According to r²SCAN, Ga2ZnGeP4 (P-42m) has a bulk modulus B of 86 GPa.

At the r²SCAN level, GaTa2Zr2B6 (P3m1) shows a bulk modulus B of 225 GPa.

According to r2SCAN+rVV10 with HSE06 band edges, ZnF2 (100) on a BeO (11-20) substrate has a valence band offset E_v(ZnF2) − E_v(BeO) of -1.72 eV and a conduction band offset E_c(ZnF2) − E_c(BeO) of -5.16 eV.

According to r²SCAN, OsTi3B4 (Pmmm) has a cell volume per atom of 10.0 A^3/atom.

At the r2SCAN+rVV10 with HSE06 band edges level, the ZrRu (110)/AlN (10-10) contact (remark: this method failed a lab check: a barrier's change between two metals on one substrate) shows an E_c − E_F at the interface of 2.76 eV and an E_F − E_v at the interface of 2.89 eV.

According to r²SCAN, LiC6 (P6/mmm) has a shear modulus G of 126 GPa and a modulus of elasticity of 299 GPa.

At the HSE06 + spin-orbit coupling level, the ZnCdTe (18.75% Zn)–MgTe heterointerface on a (001) Zn0.125Cd0.875Te substrate shows a conduction band offset E_c(MgTe) − E_c(Zn0.1875Cd0.8125Te) of 0.957 eV, a valence band offset E_v(Zn0.1875Cd0.8125Te) − E_v(MgTe) of 0.701 eV, a theoretical band gap E_g of Zn0.1875Cd0.8125Te of 1.33 eV and a theoretical band gap E_g of MgTe of 2.99 eV.

According to r2SCAN+rVV10 with HSE06 band edges, the In (101)/CoCr2O4 (111) contact (remark: this method failed a lab check: a barrier's change between two metals on one substrate) has an E_c − E_F at the interface of 1.69 eV and an E_F − E_v at the interface of 2.17 eV.